First-principles data

With r2SCAN ΔSCF, we obtain for a Mo atom (bonded to 1 H at 1.84 Å and 10 Mo at 2.63 to 3.17 Å; bonded to the added H; 2.0 Å into the electrode from the electrode's outer plane) at interstitial H (3.3 Å into the electrode from the electrode's outer plane) in a stack of Mo(110)/m-HfO2(010)/Mo(110) stack with 5.6 extra O atoms per nm² (remark: atoms' shifts narrowly missed their lab check; one small model of the interface) a Mo 3d CLS vs. the same atom with the defect absent of 0.00 eV.